## orthorhombic magnesium silicon nitride, -0.8% (001) biaxial strain
r2SCAN meta-GGA results
maximum distance from Si to its first-shell neighbors: 1.750 angstrom
lattice strain perpendicular to the (001) planes: 0.450 %

## MnPdO4 (space group #2)
r2SCAN+rVV10 results
atomic volume: 11 A^3/atom

## CdAlAsS (space group R3m)
r2SCAN meta-GGA results
remark: without LO-TO splitting
ω_max(Γ): 415 cm⁻¹

## lanthanum diselenide (LaSe2) (space group #71)
DFT-LDA results
remark: doubtful: it includes the strain energy of another functional's geometry
E_form: -1.7 eV per atom